| formula | case | method | remark | result |
|---|---|---|---|---|
| gaseous Ru(OH)3 | name: trihydroxoruthenium | ωB97X-D3(BJ) | - | distance from the ruthenium centre to a ligand oxygen atom 1.841 Å; angle O-Ru-O 120 deg |
| gaseous Ru(OH)⁻ | quintet, anion of: hydroxoruthenium | ωB97X-D3(BJ) | a ground state's spin is unsure | ruthenium–oxygen distance 2.020 Å |
| gaseous RuO3 | - | PBE0-D3(BJ) | - | Ru-O bond length (central atom to ligand) 1.664 Å; IAO net atomic charge on the central ruthenium atom 1.52 e; Bader charge of the central Ru atom 1.92 e |
| gaseous RuOI | name: iodooxoruthenium | ωB97X-D3(BJ) | a ground state's spin is unsure | ruthenium–oxygen distance 1.664 Å; ruthenium–iodine distance 2.525 Å; iodine–ruthenium–oxygen angle 120 deg |
| gas-phase oxygen transfer Ru(tmm)(CO)2 + N2O → RuO(tmm)(CO)2 + N2 | tmm: trimethylenemethane | ωB97X-D3(BJ) | a species has a lower, rearranged form | distance between the newly bonded Ru and O atoms in the first product 1.81 Å; MBO(Ru–O) for the new bond in the first product 1.39; charge on Ru in the first product from Hirshfeld population analysis 0.40 e |